Mo(CO)2 adsorbed on the Mo(111) surface was studied in rev-vdW-DF2 (remark: this method missed its lab check), where its formation energy (against Mo(s), CH4(g), H2O(g) and H2(g)) equals 1.81 eV. SiF3 adsorbed on the NiSi (010) facet terminated by nickel and silicon (b axis shortest, c axis longest) was studied in RPBE//rev-vdW-DF2 (remark: the same calculation in rev-vdW-DF2 missed its lab check), where its formation energy (against HF(g), SiH4(g) and H2(g)) equals -3.70 eV. CH3C on the Si-terminated (021) facet of TiSi2 in the C49 structure (axis convention a < c < b) was studied in r2SCAN+rVV10//rev-vdW-DF2 (remark: the same calculation in rev-vdW-DF2 missed its lab check), where its formation energy (against CH4(g) and H2(g)) equals 1.53 eV. Within HSE06 (relaxed in HSE06), Cl_O in amorphous In-Ga oxide (In:Ga = 2:1) (at an O site originally bonded to Ga at 1.85 Å, Ga at 1.87 Å, In at 2.30 Å, Fermi level at the conduction band minimum, against ½Cl2 and ½O2) (remark: a learned potential made the glass; not checked against measurements; one site in one model; may include the glass's own relaxation; includes a lasting rearrangement of the glass; the glass itself moved as HSE06 relaxed it) is found to have a formation energy (charge -1) of 3.07 eV. Within optB88-vdW//rev-vdW-DF2, Ni(CH3N(CH3)CH2C(CH3)O)* on Ni(111) (remark: the same calculation in rev-vdW-DF2 missed its lab check) is found to have a formation energy (against Ni(s), CH4(g), H2O(g), NH3(g) and H2(g)) of 4.37 eV. Within optB88-vdW//rev-vdW-DF2, CH3CH(CH)CH3 adsorbed on Al/Ni-terminated NiAl(110) (remark: the same calculation in rev-vdW-DF2 missed its lab check) is found to have a formation energy (against CH4(g) and H2(g)) of 3.15 eV. Within r²SCAN, an interstitial N2 molecule in amorphous In-Ga oxide (In:Ga = 1:1) (at a site beside a void where it rests at charge 0 as an N2 molecule, with N bonded to In at 2.60 Å, and N bonded to Ga at 2.28 Å, Fermi level at the conduction band minimum, against N2 gas) (remark: a learned potential made the glass; not checked against measurements; without dispersion; one site in one model) is found to have a formation energy (charge 0) of 0.49 eV. Within RPBE//rev-vdW-DF2, CH2C(O)O on O/Ir(111) at an O precoverage of 9.7 atoms/nm² (1.03 nm² cell) (remark: the same calculation in rev-vdW-DF2 missed its lab check on clean surfaces; the layer rearranges into a higher form than its reference, and a lower one may exist; the search may have missed a lower arrangement of the layer) is found to have a formation energy (against CH4(g), H2O(g) and H2(g)) of 5.06 eV and a change in adsorption energy from the clean surface (positive if weaker) of 1.38 eV. TiH(N(CH3)2)2Cl adsorbed on Al-terminated Al3Ti(110) was studied in rev-vdW-DF2 (remark: this method missed its lab check), where its formation energy (against Ti(s), CH4(g), NH3(g), HCl(g) and H2(g)) equals -0.98 eV. Within HSE06, O-vacancy defect near the interface between HfO2 and Si(001) (3.2 Å into the amorphous HfO2 from interface 2, the lower (001) face of Si against HfO2, at a site bonded to 3 Hf, Fermi level at the VBM of Si, against O2 molecules) (remark: one site in one model; not converged with the cell's size; a lower structure may be missing; not checked against measurements) is found to have a formation energy (charge +2) of 5.28 eV. Within rev-vdW-DF2, adsorbed Co(CH2CHCH2)(CO) on Si-terminated CoSi2(111) (remark: this method missed its lab check) is found to have a formation energy (against Co(s), CH4(g), H2O(g) and H2(g)) of 3.23 eV. Within HSE06, interstitial H in amorphous In-Ga-Zn oxide (In:Ga:Zn = 1:3:2) (mean over 3 sites with 1 Ga + 2 Zn around the hydroxyl's O, Fermi level at the conduction band minimum, against ½H2) (remark: a learned potential made the glass; not checked against measurements) is found to have a formation energy (charge +1) of -0.28 eV.